Simulation summary

| crystal | space group | case | functional | remark | result |
|---|---|---|---|---|---|
| quartz (silicon dioxide) | P3$_{2}$21, No. 154 | carbon-copper pair (C$_{O}$–Cu$_{i}$), charge +1, spin 1, about C1 symmetry, nucleus: O with 2 Si at 1.60 to 1.62 Å, 2.84 Å from the atom with the most spin | r2SCAN on HSE06 geometries | the ground state is unsure; in a test radical the isotropic part was over 25% off the all-electron value | ¹⁷O isotropic hyperfine coupling constant -3.90 MHz; ¹⁷O anisotropic HFCC A$_{aniso}$ (A∥ = A$_{iso}$ + 2A_aniso) -2.58 MHz |
| reaction NiCp2* → Ni(Cp)* + (Cp)* on Ni/Si-terminated NiSi(111) | - | - | r2SCAN+rVV10//rev-vdW-DF2 | the same calculation in rev-vdW-DF2 missed its lab check; the saddle has no imaginary mode on a rigid slab; the saddle is mainly another motion than the bond's breaking | transition-state energy relative to the adsorbed reactant 1.48 eV; E$_{TS}$ relative to the gas-phase reactant -0.29 eV |
| Al/Rh-terminated RhAl(110) with adsorbed AlI | - | - | optB88-vdW//rev-vdW-DF2 | the same calculation in rev-vdW-DF2 missed its lab check on binding energies | harmonic-oscillator adsorption free energy at 10 Pa, 200 °C -1.79 eV; harmonic-oscillator adsorption free energy at 10 Pa, 300 °C -1.54 eV; harmonic-oscillator adsorption free energy at 10 Pa, 400 °C -1.30 eV |
| reaction AsO$_{2}$Br(g) + e⁻ → AsOBr⁺(g) + O(g) + 2e⁻ | - | - | B2GP-PLYP-D3(BJ)//ωB97X-D3(BJ) | not checked against measurements | thermochemical onset at 0 K 13.45 eV |
| a-Si$_{3}$N$_{4}$ with 4.3 NH$_{2}$/nm² and 4.3 NH/nm² | - | reaction N-H* + SiPh(OMe)3 → N-SiPh(OMe)2* + MeOH (SiPh(OMe)3 = trimethoxy(phenyl)silane), surface cell area 1.16 nm², p = 10 Pa | transition-state theory on HSE06-D3(BJ)//r2SCAN+rVV10 | r2SCAN+rVV10 missed its lab check on sticking probabilities; its edge-sharing tetrahedra may be unusually reactive; one patch of a glass that a learned potential made; the adsorbed and transition states count from slightly different forms of the surface; the slab has a lower form | base-10 logarithm of the per-site net rate in s⁻¹ at 150 °C, assuming no competing reactions -5.8; base-10 logarithm of the per-site net rate in s⁻¹ at 250 °C, assuming no competing reactions -5.4; base-10 logarithm of the per-site net rate in s⁻¹ at 350 °C, assuming no competing reactions -5.1; base-10 logarithm of the per-site net rate in s⁻¹ at 450 °C, assuming no competing reactions -4.9 |
| an isolated pair of neutral Ne and Os atoms | - | lowest electronic state found, relative to the separate atoms | scalar-relativistic CCSD(T) | not checked against measurements; lacks spin-orbit coupling, which matters here | V(r = 2.6 Å) 0.261 eV; V(r = 2.8 Å) 0.141 eV; V(r = 3 Å) 0.070 eV |
| amorphous Ga-Zn oxide (Ga:Zn = 1:2) | - | O atom (neighbours Zn at 1.94 Å (which has 4 O), Zn at 2.03 Å (4 O), Ga at 2.08 Å (5 O), Zn at 2.17 Å (4 O); 3.08 Å from the defect) at an O vacancy holding one H (charge +1; as H on metal; the missing O was bonded to 2 Ga and 2 Zn; nearest metals Ga at 1.7 Å, Zn at 2.5 Å, Zn at 2.7 Å, Zn at 3.4 Å and Ga at 3.6 Å) | DFT-r2SCAN | such values missed their lab check; a learned potential made the glass; includes a lasting rearrangement of the glass | ¹⁷O C_Q -1.63 MHz; η$_{Q}$ 0.08 |
| zinc-blende SiGe | - | nitrogen on the silicon site (N$_{Si}$), atomically ordered alloy, global-minimum geometry for each charge state q | DFT-HSE06 | not checked against measurements | relaxation volume ΔV$_{rel}$ of the 0 charge state -21.2 Å3; slope of the defect formation energy versus biaxial strain in the (001) plane (tensile positive) for charge state 0 145 meV/%; slope of defect formation energy vs. axial tensile strain, uniaxial stress in the [110] direction, q = 0 70 meV/% |
| gas-phase formation of W(C$_{2}$H$_{5}$)Cl$_{5}$ and Al(C$_{2}$H$_{5}$)$_{2}$Cl from WCl$_{6}$ and Al(C$_{2}$H$_{5}$)$_{3}$ via ligand exchange | - | - | ωB97X-D3(BJ) | - | 298 K reaction entropy at 1 bar 23.7 J/(mol K); ΔZPVE from reactants to products 3.7 kJ/mol |
| SiGe cluster model Ge(GeH$_{3}$)(SiH$_{3}$)(OH)-SiH$_{3}$ in the intermediate state of its Ge–Si bond-breaking reaction with HF$_{2}$⁻ in water | - | 3 further explicit waters, etchant at 1 mol/L, direct path with no adduct; at this point: with the bond broken and a new group on the center | ωB97M-V/SMD//B3LYP-D4 | - | intrinsic atomic orbital partial charge on the central germanium atom 0.92 e; IAO-derived partial atomic charge on the Si being displaced -0.26 e; Ge-F WBO (newly formed bond) 0.56 |
| gaseous TaF3 | - | name: tantalum trifluoride | ωB97M-V//ωB97X-D3(BJ) | - | Ta(5d) character of the hole left by vertical ionisation 56 %; Ta(6s) character of the hole left by vertical ionisation 42 %; rms radius of the orbital vacated by ionization without geometry relaxation 1.5 Å |
| first intermediate on the reaction path for Si–O cleavage by H$_{2}$F$_{3}$⁻(aq) in SiO$_{2}$ modeled as the SiF$_{3}$-OSiH$_{3}$ cluster | - | 3 further explicit waters, etchant at 1 mol/L, associative path; at this point: adduct | B3LYP-D4/C-PCM | - | distance between the central Si and the leaving O 1.643 Å |
| S solute atom at the [1$\bar{1}$0]-axis Σ11 symmetric tilt CSL boundary on the (113) plane of fcc Ir | - | 1 solute atom per 0.86 nm² | DFT-r2SCAN | not checked against measurements | solute energy at the most stable free-surface site on either side of the fracture, relative to substitutional solution in bulk Ir (negative = segregates) -5.00 eV |
| bare Ru(0001) | - | reaction HfCp(NMe2)3 → C11H22HfN3* + H* (by C-H scission; HfCp(NMe2)3 = (cyclopentadienyl)tris(dimethylamido)hafnium) at a full inhibitor layer of trichloro(propyl)silane (bound by Si(nPr)Cl3 → SiC3H7Cl* + 2 Cl*; 1.3 per nm²), less one molecule per cell,, 1.57 nm² cell, gas at 10 Pa | transition-state theory on rev-vdW-DF2//r2SCAN+rVV10 | not checked against measurements; the inhibitors move aside, over an unknown barrier; with estimated vibrations | base-10 logarithm of the per-site net rate in s⁻¹ at 150 °C, assuming no competing reactions 4.1; base-10 logarithm of the per-site net rate in s⁻¹ at 250 °C, assuming no competing reactions 4.1; base-10 logarithm of the per-site net rate in s⁻¹ at 350 °C, assuming no competing reactions 4.0 |
| Be + Ba system (two neutral atoms in free space) | - | lowest state found, referenced to the free atoms | scalar-relativistic PBE0 | not checked against measurements | V(r = 0.4 Å) 908.7 eV; V(r = 0.45 Å) 679.3 eV; V(r = 0.5 Å) 516.1 eV; V(r = 0.6 Å) 306.8 eV; V(r = 0.7 Å) 190.6 eV; V(r = 0.8 Å) 124.7 eV |
| the aqueous cleavage of the Si-O bond of Si(C(CH3)3)(OH)2-OSiH3 (a cluster model of a low-k film or a silane's monolayer) by F⁻ | - | 3 further explicit waters, etchant at 1 mol/L, associative path | PBE0-D3(BJ)/SMD//B3LYP-D4 | this method missed its lab check | maximum Gibbs energy rise from the reactants or any minimum to a later transition state at 25 °C 90.1 kJ/mol; per-bond log10 TST rate (rate in s⁻¹) for 1 M etchant at T = 25 °C -3.0 |
| Mn + Y system (two neutral atoms in free space) | - | spin-polarized (unrestricted), lowest state found | scalar-relativistic r2SCAN | - | ⟨S²⟩(R = 2 Å) 2.96; ⟨S²⟩(R = 2.2 Å) 3.57 |
| clean (100) surface of TiN | - | Hf(NO3)4 adsorbed, simulation cell cross-section 1.16 nm² | transition-state theory on rev-vdW-DF2//r2SCAN+rVV10 | not checked against measurements; a lower, reacted state exists; the adsorbed molecule has a nearly broken bond | Arrhenius activation energy E$_{a}$,des for desorption of the intact molecule, T = 250 °C 4.61 eV; 150 °C rate constant for desorption as the intact molecule, as log10(k/s⁻¹) -33.6; 250 °C rate constant for desorption as the intact molecule, as log10(k/s⁻¹) -23.0; 350 °C rate constant for desorption as the intact molecule, as log10(k/s⁻¹) -15.9; 450 °C rate constant for desorption as the intact molecule, as log10(k/s⁻¹) -10.8 |
| otherwise H-covered Ge(001)-2×1 | - | band of the rock of SiH3 bonded to Ge (4 modes per cell) at the reacting site after the step Si2H6(g) → SiH3* + SiH3* (at the two atoms of one dimer (bare Ge and bare Ge)), 2.6 nm² cell | DFT-PBEsol | not checked against measurements; the product may have lower forms; rough, from few k-points | in-plane IR intensity per cell (x + y) 78 km/mol |
| the intermediate in the aqueous oxidation of the Ge-Ge bond of Ge(GeH3)2F-GeH3 (a cluster model of germanium) by H2O2 | - | 3 further explicit waters, etchant at 1 mol/L, multistep oxidation; at this point: adduct | B3LYP-D4/C-PCM | - | distance between the central Ge and the leaving Ge 2.442 Å; d(Ge–O) of the new bond 2.175 Å; angle between the newly formed bond and the leaving-group bond 89 deg |
| aluminum nitride | P6$_{3}$mc, No. 186 | ordered alloy formed by replacing 1 out of every 6 Al atoms with B, wurtzite-type, uncharged Al$_{5}$BN$_{6}$ cell in space group P31m, under pure shear stress along [$\bar{1}$2$\bar{1}$0] on (10$\bar{1}$0), remaining stresses relaxed | DFT-PBEsol | not checked against measurements; earlier instabilities weren't tested | ideal shear strength τ$_{max}$ (first peak of true stress vs. strain) 18.6 GPa; critical engineering shear strain at the stress peak 21 %; solute-induced relative change in the ideal shear strength (ISS) of the host 11.1 % |
| SbH + H channel of gas-phase SbH$_{2}$ dissociation | - | - | CCSD(T)//ωB97X-D3(BJ) | not checked against measurements | bond dissociation energy (BDE) at 0 K 2.57 eV |
| hexagonal tantalum mononitride | P$\bar{6}$m2, No. 187 | copper diffusing by the vacancy mechanism, on the Ta sublattice, in a pair with one Ta vacancy | PBEsol on r2SCAN geometries | not checked against measurements | binding energy of the solute–vacancy pair (positive values mean binding) 0.57 eV |
| the gas-phase dissociation W(SiMe3)F5 → WF5 + SiMe3 | - | - | B2GP-PLYP-D3(BJ)//ωB97X-D3(BJ) | not checked against measurements | bond dissociation energy (BDE) at 0 K 2.06 eV |